Computed values

DFT-r2SCAN run on calcium pyrovanadate (space group P2₁/c), (100)-oriented surface finished: adsorption energy E_ads of H₂O on a surface metal or metalloid cation = -0.83 eV, adsorption energy E_ads of NH₃ on a surface metal or metalloid cation = -0.91 eV, cation-site adsorption energy of H₂O relative to that of NH₃ = 0.08 eV
DFT-r2SCAN run on Mn₂Co₃Ga (space group Cmmm) finished: K0 = 165 GPa
the study of doping limits (r2SCAN+rVV10, against HSE06's band edges) run on stannite CuZn₂InS₄ (space group I4̄2m) finished: n-type Fermi-level limit below EC = 0.55 eV, VBM-referenced Fermi energy at the hole-doping limit = 0.40 eV
DFT-r2SCAN run on Ta₅Sb₄ (space group I4/m) finished: G = 58 GPa, elastic modulus = 148 GPa
r2SCANh run on Bi7InTi16O44 (space group P1) finished: atomic volume = 12.2 Å^3/atom
r2SCANh run on MnAuO₂ (space group C2/m) finished: net spin moment = 0.00 Bohr magnetons per atom
DFT-r2SCAN run on CsTbSe₄ (space group P4/nbm) finished: enthalpy of formation = -1.37 eV/atom
r2SCAN+rVV10 run on SrCa(O₂)₂ (space group C2/m) finished: enthalpy of formation = -2.16 eV/atom
DFT-r2SCAN run on NiAl₂ (space group I4/mmm) finished: E_form of the lowest-energy stoichiometric antisite pair = 2.11 eV
HSE06 with spin-orbit coupling where it matters, averaged at 300 K, over all directions run on In₂SnTe (space group I4̄2d) finished: avg. mh* at the HSE06 level = 0.45 m₀
r2SCAN+rVV10 run on Cu₅(NH₃)₄(CN)₆ (space group P2₁/c) finished: maximum atomic magnetic moment μ_max = 0.65 μ_B, net magnetization = 0.00 T, energy of the lowest non-ferromagnetic order relative to the ferromagnetic state = -1 meV per magnetic atom
DFT-r2SCAN run on Mg₄In (space group P2₁/m) finished: density ρ = 3.15 g/cm3, E_compound − E_competing phases = 13 meV per atom, atomisation energy per atom = 1.92 eV/atom, Fermi-level density of states = 0.36 per eV per atom
r2SCAN+rVV10 run on Bi₂Se (space group P3̄m1) finished: G = 19 GPa, elastic modulus = 50 GPa
an independent-particle absorption spectrum (r2SCAN, shifted to HSE06's gap) run on ZrCuSiAs-type LaZnAsO (space group P4/nmm), gap: HSE06, wavelength: 589, thickness: 500 finished: calculated offset of the absorption edge above Eg = 1.21 eV, n(589 nm) = 3.27, double refraction for 589 nm light = 0.299
DFT-r2SCAN run on hexagonal molybdenum phosphide finished: density ρ = 7.31 g/cm3, atomisation energy per atom = 5.21 eV/atom, Fermi-level density of states = 0.369 per eV per atom [experimental value: density 7.34 g/cm³]
HSE06, as a correction to r2SCAN run on La3YO6 (space group R-3), (21-34) surface finished: electron affinity χ calculated with HSE06 = -0.01 eV, HSE06 ionisation potential (IP) = 5.38 eV